Simulation summary

hydroxylated monoclinic HfO2(001), with 7.6 bridging OH per nm², then modified (added HF: 0.9 per nm²), recoil ejection of HfF from the surface, single trajectory, 18.02 eV kick to the whole HfF group along the outward normal (6 Hf-O surface bonds, Hf 1.90 Å below the topmost atom), 1.06 nm² cell at 0 K, fragment taken as the kicked atoms with the ligands they carried, less any lost on the way
functional: r2SCAN molecular dynamics
remark: may be off, as the trajectory didn't conserve energy well
kinetic energy associated with the fragment's normal velocity at 13.3 fs: 16.30 eV
kinetic energy associated with the fragment's normal velocity at 25.3 fs: 14.02 eV
kinetic energy associated with the fragment's normal velocity at 40.3 fs: 11.38 eV
kinetic energy associated with the fragment's normal velocity at 55.3 fs: 9.08 eV
kinetic energy associated with the fragment's normal velocity at 73.3 fs: 7.22 eV
kinetic energy associated with the fragment's normal velocity at 93.53 fs: 5.54 eV

Si(111), with one H on each top Si atom, then modified (added HF: 5.2 per nm²), recoil ejection of SiF3 from the surface, kick along the outward normal to the group SiF3 as a whole, which has 1 Si-Si bond to the surface and whose Si lies 1.13 Å below the highest atom, 1.15 nm² cell at 0 K, one trajectory after a recoil of 6.271 eV, the departing fragment being the kicked atoms with any ligands that hung on them, less any that have broken away
functional: r2SCAN molecular dynamics
kinetic energy associated with the fragment's normal velocity at 146.8 fs: 0.70 eV
kinetic energy associated with the fragment's normal velocity at 191.8 fs: 0.32 eV

reconstructed amorphous Si3N4 with NH2 and NH, plus 6.9 HF per nm², recoil ejection of SiF2(NH2)(NH3) from the surface, kick along the outward normal to the group fragment of 1 Si, 2 F, 2 N and 5 H as a whole, which has 1 Si-N bond to the surface and whose Si lies 1.24 Å below the highest atom, 1.16 nm² cell at 0 K, one trajectory after a recoil of 7.98 eV, the departing fragment being the kicked atoms with any ligands that hung on them, less any that have broken away
functional: r2SCAN molecular dynamics
remark: may be off, as the trajectory didn't conserve energy well; a learned potential made the glass
kinetic energy associated with the fragment's normal velocity at 13.3 fs: 6.52 eV
kinetic energy associated with the fragment's normal velocity at 29.8 fs: 4.26 eV
kinetic energy associated with the fragment's normal velocity at 49.3 fs: 2.31 eV
kinetic energy associated with the fragment's normal velocity at 79.3 fs: 0.67 eV
kinetic energy associated with the fragment's normal velocity at 147.06 fs: 0.16 eV
kinetic energy associated with the fragment's normal velocity at 243.02 fs: 0.07 eV

(-111) facet of monoclinic ZrO2, bare before replacement of O by 2 F at 3.0 nm⁻², recoil ejection of Zr from the surface, kick along the outward normal to the Zr atom, which has 4 Zr-O and 3 Zr-F bonds to the surface and lies 1.76 Å below the highest atom, 1.33 nm² cell at 0 K, one trajectory after a recoil of 20.15 eV, the departing fragment being the kicked atoms with any ligands that hung on them, less any that have broken away
functional: r2SCAN molecular dynamics
kinetic energy associated with the fragment's normal velocity at 118.5 fs: 0.85 eV
kinetic energy associated with the fragment's normal velocity at 158.9 fs: 1.26 eV
kinetic energy associated with the fragment's normal velocity at 193.16 fs: 1.35 eV

monolayer of MoS2 with S replaced by Cl at 2.9 per nm², recoil ejection of MoCl from the surface, MoCl (bridging ligands included) given a 14.76 eV kick normal to and out of the surface, 4 Mo-S, 1 Mo-Cl and 2 Cl-Mo bonds to the surface, Mo lying 1.90 Å below the top atom, 1.40 nm² lateral cell, 0 K, one MD run, desorbing fragment = kicked atoms with retained ligands, minus any that broke loose
functional: r2SCAN molecular dynamics
kinetic energy associated with the fragment's normal velocity at 12.87 fs: 11.80 eV
kinetic energy associated with the fragment's normal velocity at 25.24 fs: 7.77 eV
kinetic energy associated with the fragment's normal velocity at 40.58 fs: 5.53 eV
kinetic energy associated with the fragment's normal velocity at 60.83 fs: 4.70 eV
kinetic energy associated with the fragment's normal velocity at 78.66 fs: 4.25 eV
kinetic energy associated with the fragment's normal velocity at 100.09 fs: 3.41 eV